Computed values

At the vdW-DF3-opt2 level, the (010) surface of Nb2WRuO8 (Cmmm) (6.9 Å film) shows a theoretical Eg of 0.00 eV. At the rev-vdW-DF2 level, P2Se3 (diphosphorus triselenide) (P21/c, No. 14) (remark: doubtful: it relaxed to a cell whose proportions differ from the given one's by over 8%) shows a conduction-band effective mass of 0.72 mₑ. At the r2SCAN level, a (110)-oriented surface of Mn2FePtNi2 (P4mm, No. 99) (5.8 Å thick) shows a work function of 4.62 eV. At the PET-MAD-S 1.6 (machine-learned potential) level, AgCdHgBSe4 (I-4) shows a volume of 24.0 Å³ per atom.